Simulation summary

Sc substituting for Zr (site 2 of 3) in HfZr5N6 (space group P-1) (1 in 10) was studied in DFT (r2SCAN), where its mean density of states in a window of roughly ±0.4 eV centred on E_F equals 0.301 states/eV per atom. Within DFT (PBE), Ti replacing Ta (Ti_Ta) in orthorhombic TaIrO4 (space group Pmn21, no. 31) (substituted fraction x = 1/4) is found to have a mean density of states in a window of roughly ±0.4 eV centred on E_F of 0.370 states/eV per atom. Within DFT (LDA), a neutral Ti monovacancy (V_Ti) (site 2 of 3) in monoclinic ordered TiGe0.75Si1.25 (space group C2, no. 5) (calculated in a cell of 36 atoms) is found to have a mean density of states in a window of roughly ±0.4 eV centred on E_F of 0.424 states/eV per atom. Within DFT (r2SCAN), P replacing C (P_C) (site 1 of 2) in tetragonal ordered Si2.5Ge0.5C2 (space group I-4m2, no. 119) (dopant: P, 25%) is found to have a mean density of states in a window of roughly ±0.4 eV centred on E_F of 0.098 states/eV per atom. Within DFT (PBE), L21 MnAu2Al is found to have a mean density of states in a window of roughly ±0.4 eV centred on E_F of 0.401 states/eV per atom, a spin polarisation near the Fermi level of -26.80 % and a highest spin magnetic moment among all atomic sites of 3.768 μ_B. Within DFT (r2SCAN), neutral Al on the Cu site (Al_Cu) in tetragonal W2CuAl5 (space group P4/mmm, no. 123) (calculated in a cell of 32 atoms) is found to have a mean density of states in a window of roughly ±0.4 eV centred on E_F of 0.207 states/eV per atom. monoclinic K2PbSiTe4 (space group C2/m, no. 12) was studied in DFT (r2SCAN), where its mean density of states in a window of roughly ±0.4 eV centred on E_F equals 0.449 states/eV per atom. Within DFT (PBEsol), a neutral Ru vacancy (site 4 of 4) in MoRu7 (space group Cmm2) (32-atom cell) is found to have a mean density of states in a window of roughly ±0.4 eV centred on E_F of 0.943 states/eV per atom.